First-principles data

Within DFT-HSE06, a Si dangling bond (backed by two Si and one O) with added F near the interface of La-doped HfO2/SiO2 on Si(001) (0.4 Å into the Si from interface 4, the lower (001) face of Si against SiO2) (remark: one site in one model; the site was built around H, so may be tight; a lower structure may be missing; not checked against measurements) is found to have a binding energy (positive if bound) relative to interstitial F 6.6 Å into the Si (Fermi level at the VBM of Si) of 2.72 eV, a binding energy (positive if bound) relative to interstitial F 6.6 Å into the Si (Fermi level at mid-gap of Si) of 3.54 eV and a binding energy (positive if bound) relative to interstitial F 6.6 Å into the Si (Fermi level at the CBM of Si) of 3.53 eV.